Computed values

Compound & System & Theory & TS distance between the As and Ge atoms that become bonded [angstrom] & TS distance between the H and Sn atoms that become bonded [angstrom] & TS bond length of the As–H bond that is cleaved [angstrom] & Lower bound on the imaginary frequency of the transition state [cm-1] \\
\hline
H-terminated Ge(001)-(2×1) except at the reaction site & reaction AsH2C(CH3)3(g) → AsHC(CH3)3* + H* (dissociative adsorption; AsHC(CH3)3 goes to the Ge atom and H to the Sn atom) at the two atoms of one dimer (bare Ge and bare Sn), surface supercell of 2.56 nm² & r2SCAN+rVV10 & 2.45 & 2.16 & 1.72 & 598 \\